First-principles data

GeTa2O6 [Cc, #9], N(O)
functional: r2SCAN, against HSE06's band edges
acceptor ionization energy: 1.16 eV
energy depth of the deepest N-related level: 1.16 eV

RbMg2AsI2 [P-4m2, #115], Te(I)
functional: r2SCAN+rVV10, against HSE06's band edges
acceptor ionization energy: 0.68 eV
deepest defect energy level (above the VBM or below the CBM, whichever is closer): 0.68 eV